Computed values

Calculations on a (111) slab of Cs$_{2}$GeCl$_{6}$ (Fm$\bar{3}$m) with r2SCAN+rVV10 yield an electron affinity calculated with the slab's functional of 4.28 eV and an ionization energy calculated with the slab's functional of 6.80 eV.
Calculations on a (001) slab of CuAl$_{3}$P$_{2}$Se$_{2}$ (P$\bar{4}$m2) with r2SCAN+rVV10 yield an electron affinity calculated with the slab's functional of 3.69 eV and an ionization energy calculated with the slab's functional of 4.85 eV.